At the DD-r2SCAN level, the vacancy–Ca complex (VN–CaAl) in 2H-AlN (minimum-energy configuration at every charge state) (remark: not checked against measurements) shows a P_min (q = 0), lowest principal value of the elastic dipole tensor P_ij (P > 0 for expansion) of 8.1 eV, a middle principal value of the elastic dipole tensor P_ij at q = 0 (positive = expands the crystal) of 11.7 eV and a P_1 in the 0 charge state (elastic dipole principal values ordered P_1 ≥ P_2 ≥ P_3, positive for dilatation of the crystal) of 17.1 eV.